We ran HSE06 on CsTl(SO4)2 (P-3) and found that its computed direct band gap is 4.43 eV, its computed band gap including spin-orbit coupling is 4.33 eV and its computed smallest same-k valence-to-conduction gap with SOC is 4.43 eV.

When Cs3NpO4(OH)2·3H2O (C2/c) is calculated with r2SCAN, the bulk modulus divided by modulus of rigidity is 2.25, the longitudinal speed of sound is 3.00 km s⁻¹, the transverse acoustic velocity is 1.59 km s⁻¹, the average speed of sound is 1.77 km s⁻¹, the Debye temperature is 220 K and the lower limit of lattice thermal conductivity is 0.60 W/m-K.